Q: What does rev-vdW-DF2//r2SCAN+rVV10 give for the reaction [C4H7O2]* + Ru(EtCp)2 → EtCp* + [C4H7O2]Ru(EtCp)* (Ru(EtCp)2 = bis(ethylcyclopentadienyl)ruthenium) at a full inhibitor layer of butanoic acid (bound by nPrCOOH → C4H7O2* + ½ H2; 6.3 per nm²), less one molecule per cell, on clean ruthenium (0001) surface (supercell area of 1.57 nm²) (remark: not checked against measurements; from a constrained structure, not a true saddle)?
A: The E_TS relative to the separated reactants is 7.42 eV and the activation energy from the adsorbed state is 7.86 eV.

Q: What does optB88-vdW//r2SCAN+rVV10 give for the reaction [C6H5N]H* + GaMe3 → [C6H5N]GaMe2* + CH4 (GaMe3 = trimethylgallium) at a full inhibitor layer of aniline (bound by aniline → C6H6N* + ½ H2; 2.6 per nm²) on clean molybdenum (110) surface (supercell area of 1.54 nm²) (remark: not checked against measurements)?
A: The E_TS relative to the separated reactants is 0.84 eV, the activation energy from the adsorbed state is 1.60 eV, the ΔE_r for forming the adsorbed products from the non-interacting reactants is -0.87 eV and the reaction energy between isolated reactants and isolated products is -0.67 eV.

Q: What does PBE0-D3(BJ) on r2SCAN+rVV10 geometries give for the reaction Si-CH3 + NH3 → Si-NH2 + CH4 of one molecule with one Si-CH3 bond in organosilicate glass (SiCOH) in porous form (methyl:Si = 2:3, cell formula Si₂₇C₁₈O₄₅H₅₄) (for one representative 1.84 Å Si–C bond, attacked Si coordinated by 3 O and 1 C, leaving C by 3 H and 1 Si, at 111°, 111° and 112° to the breaking bond) (remark: barely checked against measurements; the glass is a bond-switching model; probably about 0.2 eV too low, to judge by coupled cluster on molecules)?
A: The transition-state energy relative to the gas-phase molecule and pristine glass is 2.31 eV and the reaction barrier measured from the molecule's most stable state beside the bond is 2.58 eV.

Task: estimate the rev-vdW-DF2//r2SCAN+rVV10 result for the reaction O-H* + Hf(MeCp)2Me2 → O-Hf(MeCp)2Me* + CH4 (Hf(MeCp)2Me2 = dimethylbis(methylcyclopentadienyl)hafnium) at a full inhibitor layer of bis(dimethylamino)dimethylsilane (bound by SiMe2(NMe2)2 + H* → SiC4H12N* + C2H7N; 2.1 per nm²) on amorphous SiO2 with 4.1 OH per nm² (1.45 nm² cell) (remark: not checked against measurements; one patch of a glass that a learned potential made; the slab has a lower form).
Answer: E_TS relative to the separated reactants 0.89 eV, activation energy from the adsorbed state 1.71 eV, increase in TS energy caused by the inhibitor, relative to the uninhibited surface, each at its best site 1.34 eV, ΔE_r for forming the adsorbed products from the non-interacting reactants -0.67 eV and reaction energy between isolated reactants and isolated products -0.81 eV

Q: What does rev-vdW-DF2//r2SCAN+rVV10 give for the reaction Hf(NMe2)4 → C8H23HfN4* + H* (by C-H scission; Hf(NMe2)4 = tetrakis(dimethylamido)hafnium) at a full inhibitor layer of ethanol (bound by EtOH → C2H5O* + ½ H2; 6.7 per nm²) on clean tungsten (110) surface (supercell area of 1.48 nm²) (remark: not checked against measurements; an unconfirmed saddle; the inhibitors move aside, over an unknown barrier)?
A: The E_TS relative to the separated reactants is 1.76 eV, the activation energy from the adsorbed state is 2.37 eV and the increase in TS energy caused by the inhibitor, relative to the uninhibited surface, each at its best site is 4.80 eV.

Q: What does ωB97M-V//r2SCAN+rVV10 give for the reaction O-H* + Ru(tmm)(CO)3 → O-Ru(CO)3(tmm·H)* (Ru(tmm)(CO)3 = tricarbonyl(trimethylenemethane)ruthenium) at a full inhibitor layer of butylphosphonic acid (bound by BuPO3H2 + OH* → PC4H10O3* + H2O; 5.4 per nm²), less one molecule per cell, on amorphous Al₂O₃ with 7.2 OH per 100 Å² of surface (supercell area of 1.11 nm²) (remark: not checked against measurements; from a constrained structure, not a true saddle; one patch of a glass that a learned potential made; the reference layer relaxed to a lower form; the slab has a lower form)?
A: The E_TS relative to the separated reactants is 6.72 eV, the activation energy from the adsorbed state is 7.37 eV and the increase in TS energy caused by the inhibitor, relative to the uninhibited surface, each at its best site is 6.08 eV.

Q: What does PBE0-D3(BJ) on r2SCAN+rVV10 geometries give for the reaction Y-O + H2O → Y-OH + H-O of one molecule with one Y-O bond in amorphous phase of Y₂Si₂O₇ (reaction at one typical 2.31 Å bond, where the attacked Y has 7 O ligands and the departing O binds 1 Si and 2 Y at 87° and 127° to that bond) (remark: barely checked against measurements; a learned potential made the glass; other bonds change too; probably about 0.2 eV too low, to judge by coupled cluster on molecules; the search is unsure in glasses with a metal; the highest of 2 saddles; the H passes by way of another atom; the attacked bond doesn't fully break)?
A: The transition-state energy relative to the gas-phase molecule and pristine glass is 0.61 eV.

Q: What does rev-vdW-DF2 on r2SCAN+rVV10 geometries give for the reaction Si-N + H2O → Si-OH + H-N of one molecule with one Si-N bond in amorphous Si₅₂N₅₆H₁₆ (a model of Si-rich SiN:H at 13 at.% H concentration) (minimum over the sampled bonds of this type) (remark: barely checked against measurements; the glass is a bond-switching model; probably about 0.2 eV too low, to judge by coupled cluster on molecules)?
A: The transition-state energy relative to the gas-phase molecule and pristine glass is -0.12 eV.